crystal	space group	case	theory	remark	result
HZO	Pc, #7	chromium on the hafnium site (Cr_{Hf}), net magnetization 3 μB (q = -1), 4 μB (q = -2)	r²SCAN	such energies were too low in their lab check	vertical photoionization energy for electron emission from charge state -2 2.00 eV
reaction Rh(MeCp)* + O* → Rh* + cyclo[C(CH3)(O)CHCHCHCH]* on Rh(100)	-	-	optB88-vdW//rev-vdW-DF2	this method puts whole depositions too far uphill; a ligand is bound by another atom than usual; an adsorbate's ring lies on the surface, and has nearly left its metal	reaction energy with each species adsorbed separately 0.50 eV
LiF(100)	-	reaction Li* + F* + DME(g) → Li vacancy + LiF(DME)(g) (DME = 1,2-dimethoxyethane) at a top Li atom (originally bonded to 5 F), 1.18 nm^2 surface supercell	r²SCAN+rVV10	not checked against measurements	ΔE_overall per atom removed 2.93 eV
amorphous HfO₂ with 6.7 OH groups/nm²	-	surface Hf atom (bonded to 6 O, and to N of the adsorbate; 3.1 Å below the adsorbate-free surface's top heavy atom) beside the adsorbed product of the step O-H* + O-Hf(NMe2)3* → (O)2Hf(NMe2)2* + HNMe2 (earlier: Hf(NMe2)4 binds at O-H and loses NMe2 as HNMe2), surface concentration Γ = 0.84 nm⁻²	HSE06 ΔSCF on r²SCAN+rVV10 geometries	its lab check passed, but had no case like this; one small patch, and a learned potential made the glass; its calibration, in a metal, may not carry over; the product may have lower forms; less sure for a transition metal in a compound	E_B(Hf 4f7/2) (adsorbate-free surface E_vac = 0, calibrated to one experimental line) 20.65 eV